With r²SCAN+rVV10, we obtain for Ge(111), with one H on each top Ge atom, after adsorbing 14.4 O per nm² (1.25 nm² cell) (remark: a rebuilt layer, which a real surface needn't reach) a nbb,broken per simulation cell of 21.
Calculations on O on As's site next to Sn on Ga's site in zinc-blende GaAs (F-43m) (in its lowest form at each charge) with HSE (remark: the pair may not be bound) yield a relaxation volume at charge +2, Fermi level at the top of the valence band of -0.1 Å³, a relaxation volume ΔV_rel of the +2 charge state, Fermi energy at the conduction band edge of 37.7 Å³, a lowest (most negative or least positive) strain derivative of the formation energy among defect orientations, (001) biaxial tension, charge state +2, Fermi level at the valence band maximum of -1 meV/%, a maximum dE_f/dε over defect orientations for biaxial tensile strain in the (001) plane, q = +2, EF at the VBM of 4 meV/%, a lowest slope of formation energy vs. tensile strain among defect orientations, uniaxial stress along [110], charge +2, Fermi level at the valence band maximum of -37 meV/% and a max. dE_f/dε over orientations (uniaxial stress ∥ [110], tensile ε > 0, q = +2, EF = E_VBM) of 40 meV/%.